We ran HSE06 on MnGaSn (I4mm, no. 107) (+0.5% biaxial strain in the (001) plane) and found that its calculated band-gap energy is 0.00 eV.
When Na2PdH6 (Fm-3m, no. 225) (+2% uniaxial strain along [001]) is calculated with PBEsol, the elastic strain energy is 0.460 meV per atom and the uniaxial stress σ (positive in tension) is 0.711 GPa.
When NaAlPH (P63mc) is calculated with LDA, the calculated band-gap energy is 2.04 eV.
When Gd5In (P4/mmm) is calculated with SevenNet-0 (machine-learned potential), the volume is 31.2 A^3/atom.
When NbIrZn (P-6m2, no. 187) is calculated with HSE06, the lowest zone-centre optic mode frequency (negative when imaginary) is 45.54 cm-1.
When ScSbTi4O11 (Cm) is calculated with PBEsol (remark: doubtful: the cell and its end members may not have kept one structure), the mixing enthalpy with respect to C2/m Sc2Ti4O11 and C2/m Sb2Ti4O11 is 15.15 meV per atom.
When cadmium gallium sulfide (CdGa2S4) (P-42m, no. 111) is calculated with PBEsol, the calculated band-gap energy is 1.72 eV. Experimentally, CdGa2S4 (defect chalcopyrite, I-4) has a band gap of 3.44 eV (298 K).
We ran PBEsol on Sr3Fe2O5 (Immm, no. 71) (at 2 GPa) and found that its calculated band-gap energy is 0.00 eV.